First-principles data

amorphous oxide of In and Zn in the atomic ratio 2:1, O atom (neighbours In at 2.10 Å (which has 5 O), In at 2.14 Å (5 O), In at 2.19 Å (5 O), In at 2.21 Å (6 O); 3.18 Å from the defect) at an O vacancy holding one H (charge +1; as H on metal; the missing O was bonded to 2 In and 2 Zn; nearest metals Zn at 1.8 Å, Zn at 2.0 Å, In at 2.1 Å, In at 3.0 Å and In at 3.7 Å); r2SCAN ΔSCF (remark: not checked against measurements; a learned potential made the glass; includes a lasting rearrangement of the glass; without the cell's charged background, about 0.2 eV higher per unit of positive charge); O 1s core-level binding energy shift relative to the O average in the defect-free film: 0.71 eV
CuI adsorbed on Al/Cu-terminated η2-CuAl(001) (axes b < c < a); optB88-vdW//rev-vdW-DF2 (remark: the same calculation in rev-vdW-DF2 missed its lab check on binding energies); adsorption free energy in the harmonic approximation at 200 °C and 10 Pa: -2.11 eV; adsorption free energy in the harmonic approximation at 300 °C and 10 Pa: -1.87 eV; adsorption free energy in the harmonic approximation at 400 °C and 10 Pa: -1.62 eV
the reaction SiN(CH3)2* → N(CH3)2* + Si* on Ru/Si-terminated CsCl-type RuSi(110) precovered with 6.2 C per nm², 0.97 nm² cell; r2SCAN+rVV10//rev-vdW-DF2 (remark: the same calculation in rev-vdW-DF2 missed its lab check on clean surfaces' barriers; the saddle has no imaginary mode on a rigid slab; the surface itself rearranges; the layer rearranges into a higher form than its reference, and a lower one may exist; may include a further rebuilding of the surface; the barrier may be too low, as DFT didn't follow the whole path; the saddle is mainly another motion than the bond's breaking); difference in gas-referenced transition-state energy between the covered and clean surfaces (covered − clean): 0.44 eV
reconstructed adsorbate-free β-Si3N4(0001), one impact of a neutral 35 eV Ar atom, incident along the normal, aimed at a point 0.1 Å from the highest atom, which is N, on a line that passes 0.10 Å from N at the top and 1.47 Å from Si 0.6 Å below the top, slab at 0 K, depths below the host's highest atom, negative above it; r2SCAN molecular dynamics (remark: one trajectory, not a mean); distance from the projectile to the nearest atom at 1 fs: 3.37 angstrom; distance from the projectile to the nearest atom at 6 fs: 2.72 angstrom; distance from the projectile to the nearest atom at 11 fs: 2.10 angstrom; distance from the projectile to the nearest atom at 16.1 fs: 1.61 angstrom; distance from the projectile to the nearest atom at 17.2 fs: 1.55 angstrom; distance from the projectile to the nearest atom at 23.2 fs: 1.46 angstrom
amorphous Al2O3 surface at a coverage of 7.2 OH per nm², C atom (in a molecule with no bond to the surface; bonded to 3 H and Si; one of 3 alike) of intact adsorbed SiMe3(NEt2), coverage 0.90 per nm²; PBEsol ΔSCF on r2SCAN+rVV10 geometries (remark: its lab check passed, but had no case like this; one small patch, and a learned potential made the glass; the surface is metastable, as it has a lower form); C 1s core-level binding energy (CLBE, from the surface's pre-adsorption vacuum level, aligned to one measured peak): 289.19 eV
substitutional Al on the Ni sublattice at the NiAl(110)/N-terminated wurtzite AlN(000-1) coincidence interface, one antisite atom per 0.93 nm², matched at 8:11 surface cells, rotated by 12.4°, AlN strained by 3.7% and -2.7%; RPBE (remark: not checked against measurements; an idealized interface, with no sites tried inside the AlN); solute segregation energy to the energetically preferred site from a substitutional site in bulk NiAl (negative if bound): -2.01 eV
amorphous Nb2O5 network, reaction Nb-O + CH3OH → Nb-OCH3 + H-O of one molecule with one Nb-O bond, at one 1.83 Å bond picked as typical, with the attacked Nb bonded to 5 O, and the leaving O to 2 Nb at an angle of 136° to the bond; transition-state theory on r2SCAN+rVV10 (remark: not checked against measurements; a learned potential made the glass; other bonds change too; may be several orders of magnitude too high; the search is unsure in glasses with a metal; the attacked bond doesn't fully break; includes a lasting rearrangement of the glass; the search may have missed a lower form; no tunnelling or back reaction); lg r at 25 °C (reaction frequency r per bond in s⁻¹, gas uptake equilibrated at 1 bar): -5.2
FeAl (Pm-3m), in tension along [111], other stresses relaxed; r²SCAN (remark: a lower, probably false magnetic state was set aside; run without spin, though a magnetic state lies lower at the highest stress; past the first instability in r2SCAN); elastic strain energy per atom under a tensile strain of 32.5%: 548.9 meV/atom
reaction Ir(acac)(CO)2* + O* → Ir(acac)(CO)* + CO2* on Ir(211) precovered with 7.7 O per nm², 1.82 nm² cell, acac: acetylacetonate; harmonic transition-state theory on r2SCAN+rVV10//rev-vdW-DF2 (remark: the same calculation in rev-vdW-DF2 missed its lab check on clean surfaces' barriers; an adsorbed state may be short-lived; it may split as it lands; the path may rise further; only an estimate, as no saddle converged; may be too fast, as any rise to the separated fragments isn't counted); lg(k_f/s⁻¹) at 200 °C, site-normalised, unit coverages: 3.4; lg(k_f/s⁻¹) at 300 °C, site-normalised, unit coverages: 5.1; lg(k_f/s⁻¹) at 400 °C, site-normalised, unit coverages: 6.3
SiO2/GaN (polar faces), N vacancy with added O (charge -1; 1.4 Å into the GaN from the interface at the Ga face (0001) of GaN; nearest its centre are O at 0.0 Å, Ga at 1.9 Å and Ga at 1.9 Å) in a stack; PBEsol on HSE06 geometries (remark: atoms' shifts narrowly missed their lab check; one small model of the interface); change in Ga 2p binding energy on introducing the defect (initial-state model, 2-atom average for the lower-valued of 2 kinds of site 1.9 Å from the defect centre): -0.25 eV; initial-state Ga 2p core-electron binding energy shift (ΔCEBE) induced by the defect on one atom lying 1.9 Å from its centre, the higher in value of 2 classes at that radius: -0.16 eV; initial-state contribution to the defect-induced Ga 2p binding-energy shift of an atom 2.6 Å from the defect's center: -1.67 eV; initial-state contribution to the defect-induced N 1s binding-energy shift of an atom 2.9 Å from the defect's center: -0.32 eV; mean initial-state N 1s core-electron binding energy shift (ΔCEBE) induced by the defect on 3 atoms lying 3.0 Å from its centre: -0.27 eV; initial-state contribution to the defect-induced O 1s binding-energy shift of an atom 3.1 Å from the defect's center: -0.35 eV
SiH2Cl2 adsorbed on silicon-terminated NbSi2(10-12) after deposition of 13.7 at./nm² of silicon, 1.53 nm² cell; rev-vdW-DF2 (remark: the layer has a lower arrangement that the search missed); q_Bader(ads): -0.05 e; work-function difference between the surface with and without the adsorbate: -0.08 eV; highest harmonic wavenumber of the adsorbate: 2215 cm-1
substitutional C on an O site near the amorphous Al2O3/amorphous InGa3Zn2O8 interface, 1.0 Å into the amorphous InGa3Zn2O8 from interface 1; HISS (remark: one site in one model; shallow levels aren't counted; includes a wider rearrangement of the stack); q(E_F = E_VBM), a-InGa3Zn2O8: 6 e; stable charge q with the Fermi energy at the amorphous InGa3Zn2O8 conduction-band edge: 0.00 e
single Ru atom adsorbed on a pseudomorphic Rh bilayer on Cu(111); r2SCAN+rVV10 (remark: a lower site may have been missed; the adatom is metastable, as it's lower once it enters or rearranges the surface; the adatom is partly embedded, or the surface buckles under it; probably depends on the cell's size; functionals disagree on its spin; the slab's magnetism may be an artefact; the added element's arrangement is assumed); d(ad–Rh), shortest, most stable site: 2.46 angstrom; h_ad at the global-minimum site (zero at the clean surface's outermost atom): 1.04 angstrom; net Bader charge at the lowest-energy adsorption site: 0.20 e; size of the adatom's Hirshfeld spin moment at its lowest-energy binding site: 1.48 μ_B
reaction Co(tmeda)Cl* → CoCl* + tmeda* on Co(0001), tmeda: tetramethylethylenediamine; harmonic transition-state theory on r2SCAN+rVV10//rev-vdW-DF2 (remark: the same calculation in rev-vdW-DF2 missed its lab check on barriers; no saddle, and the path may rise further); log10 of the reverse rate constant in s⁻¹ at 300 °C, per site at unit coverages: 8.3
amorphous SiO2 with 4.1 OH per nm², reaction (O)2AlCl* + H2O → (O)2Al(OH)* + HCl (co-reactant's ligand exchange; following O-H* + AlCl3 → O-AlCl2* + HCl and then O-H* + O-AlCl2* → (O)2AlCl* + HCl; the grafted Al is bonded to two O and one OH of the surface), 1.45 nm² cell; r2SCAN+rVV10 (remark: one patch of a glass that a learned potential made); difference in surface-normal dipole per cell, reacted surface without any gaseous product minus the step's starting surface (positive towards the vacuum): 0.31 e Å
amorphous oxide of In and Ga in the atomic ratio 3:1, O atom (of a hydroxyl; neighbours Ga at 1.97 Å (which has 5 O), In at 2.13 Å (4 O), In at 2.60 Å (6 O); H at 0.988 Å; 0.99 Å from the defect) at interstitial H (charge +1; as a hydroxyl; nearest metals Ga at 2.5 Å, In at 2.6 Å, In at 2.9 Å, In at 3.0 Å and In at 3.1 Å); r2SCAN ΔSCF (remark: a learned potential made the glass; without the cell's charged background, about 0.2 eV higher per unit of positive charge); O 1s core-level binding energy shift relative to the O average in the defect-free film: 1.99 eV